Task: estimate the rev-vdW-DF2 result for the band of the Ge-H stretch of GeH bonded to Ge and two Si (one mode per cell) at the reacting site after the step Ge2H6(g) → Ge2H5* + H* (at the two atoms of one dimer (bare Ge and bare Ge)) on Si(001)-(2×1):H surface (termination intact outside the sites involved) (2.4 nm² supercell) (remark: not checked against measurements; the product may have lower forms).
Answer: IR intensity per cell with the field normal to the surface 17 km/mol

Task: estimate the LAK ΔSCF on r2SCAN geometries result for a metal with a share of the trapped electrons at interstitial H (charge -1; with two electrons trapped on metals) in amorphous In-Ga-Zn-O (In:Ga:Zn = 1:2:1) (remark: not checked against measurements; a learned potential made the glass; some sites may ionize in a larger cell; some sites include a lasting rearrangement of the glass; most sites are probably less stable than at charge +1).
Answer: 1σ spread of the Zn 2p core-level binding-energy shift over 10 sites where that atom is Zn 0.32 eV

Task: estimate the HSE06 ΔSCF on r2SCAN+rVV10 geometries result for a surface N atom (bonded to 3 Si; 2.0 Å below the adsorbate-free surface's top heavy atom; N-Si 1.74 to 1.76 Å) beside intact adsorbed Hf(NMe2)4 on clean β-Si3N4(10-10) surface (0.76 nm⁻² coverage) (remark: its lab check passed, but had no case like this; at best metastable, as a reacted form is lower; a bond of the surface opens).
Answer: E_B(N 1s) (adsorbate-free surface E_vac = 0, calibrated to one experimental line) 403.09 eV and XPS chemical shift of N 1s from the substrate component -0.50 eV

Task: estimate the optB88-vdW//rev-vdW-DF2 result for the reaction Ni(CH2CHCH2)(Cp)* → Ni(CH2CHCH)(Cp)* + H* on Ni/Si-terminated NiSi(111) precovered with 5.2 Cl per nm² (1.16 nm² surface supercell) (remark: the same calculation in rev-vdW-DF2 missed its lab check on clean surfaces' barriers; the layer rearranges into a higher form than its reference, and a lower one may exist; the search may have missed a lower arrangement of the layer; the barrier may be too low, as DFT didn't follow the whole path; any barrier to entering the layer is left out).
Answer: TS energy vs. gas-phase reactant -0.11 eV

Q: What does r2SCAN+rVV10 give for a single C adatom on the Au(100) surface?
A: The nearest-neighbour distance to Au at the saddle point for the most facile hop is 1.98 Å, the height h at the TS of the most favorable hop, above the top atom of the clean surface is -0.22 Å, the QTAIM (Bader) charge at the saddle point of the lowest-barrier hop is -0.36 e and the absolute Hirshfeld spin moment of the adatom at the saddle point of the easiest hop is 0.00 μ_B.

Task: estimate the r2SCAN ΔSCF on r2SCAN+rVV10 geometries result for an O atom (bonded to C; O-C 1.15 Å) of intact adsorbed Mo(CO)6 on clean hexagonal La2O3(0001) (0.83 nm⁻² coverage) (remark: its lab check passed, but had no case like this; the substrate's O line converged slowly; a bond of the surface opens).
Answer: initial-state term of ΔE_B(O 1s) relative to the substrate line 3.25 eV

Task: estimate the rev-vdW-DF2 result for the band of the rock of CH3 bonded to C (mixed with the C-C stretch of CH3 bonded to C; the highest in wavenumber of 3 such; one mode per cell) at the reacting site before the step O-H* + O-SiH2(NHtBu)* → (O)2SiH2* + tBuNH2 (earlier: SiH2(NHtBu)2 binds at O-H and loses NHtBu as tBuNH2) on amorphous InGaZnO4 with 6.9 OH/nm² (1.2 nm² supercell) (remark: such values missed their lab check in r2SCAN+rVV10; one small patch, and a learned potential made the glass).
Answer: harmonic vibrational frequency 1187 1/cm

Task: estimate the B3LYP-D4/C-PCM result for the second intermediate in the aqueous cleavage of the Si-Si bond of SiF2-Si on an edge of a ten-atom cage cut from silicon and capped with H, as on a (100) face (a cluster model of silicon) by water (helped by NH3) (3 further explicit waters, etchant at 1 mol/L, associative path; at this point: adduct).
Answer: Si–Si(leaving group) distance 2.365 Å, Si-O bond length (entering group) 1.699 Å and ∠(new ligand–central atom–leaving group) 125 °

Q: What does HSE06 ΔSCF give for an O atom (bonded to 1 Ga at 1.84 Å, 1 Zn at 1.98 Å and 1 In at 2.04 Å; 2.6 Å from the defect's centre; 6.4 Å into the amorphous InGaZnO4 from the other interface) at an O vacancy with added F (charge +1; 6.3 Å into the amorphous InGaZnO4 from the interface) in a stack of bilayer of a-Al2O3 on top of a-InGaZnO4 (remark: atoms' shifts narrowly missed their lab check; one small model of the interface)?
A: The O 1s XPS peak shift toward higher binding energy from the average position inside the amorphous InGaZnO4 before the defect is introduced is 0.52 eV.

Q: What does r2SCAN+rVV10 give for NMe3 adsorbed on bare monoclinic ZrO2(-111) (coverage 0.75 per nm², intact)?
A: The net Bader charge of the adsorbate is 0.05 e and the adsorption-induced vacuum level shift is -0.68 eV.

Task: estimate the rev-vdW-DF2 result for CH3O adsorbed on Ir(211) precovered with 1.6 (EtCp) per nm² (1.82 nm² cell) (remark: this method missed its lab check on clean surfaces).
Answer: ΔE_f (vs. CH4(g), H2O(g), H2(g)) 0.34 eV

Task: estimate the RPBE//r2SCAN+rVV10 result for the etch step (*O)SiF3 + HF(g) + MeOH(g) → *OH + CH3OH(g) + SiF4(g) (HF breaking the last Si-O back bond, with MeOH as the proton's relay; once the site has reacted with 2 HF) on amorphous SiO2 with a surface OH density of 4.1 nm⁻² (initial coordination shell of the reacting Si: 3 F at 1.56, 1.57 and 1.57 Å plus 1 O at 1.60 Å, scissile bond 1.60 Å, supercell area 1.45 nm²) (remark: r2SCAN+rVV10 missed its lab check on barriers; a higher saddle may lie on the way; a lower path may exist; one patch of a glass that a learned potential made; one site of one small amorphous model; the saddle covers only a later part of the step; the saddle covers only part of the step; the surface is metastable, as it has a lower form).
Answer: reverse barrier height (from an intermediate state) 0.49 eV